crystal, space group, case, method, remark, result
tetragonal Ag2 Ba1 Si2, "I4/mmm, No. 139", -1% isotropic strain within the (110) plane, optB88-vdW, -, DOS within ~0.2 eV of EF 0.378 states/eV per atom; strain energy 1.698 meV per atom; mean in-plane normal stress in the tension-positive convention -1.212 GPa
orthorhombic Ga4 In1 Sb5, "Imm2, No. 44", -, HSE06, -, calculated direct band gap 0.552 eV; reciprocal of the direction-averaged inverse hole effective mass 0.080 mₑ
trigonal C2 S2 Sc1 Y3, "P3m1, No. 156", -, HSE06, doubtful: it includes the strain energy of another functional's geometry, enthalpy of formation -1.47 eV/atom
orthorhombic Ba1 Ge2 Pd1 Si1, "Fmm2, No. 42", -, TPSS, -, DOS within ~0.4 eV of EF 0.360 states/eV per atom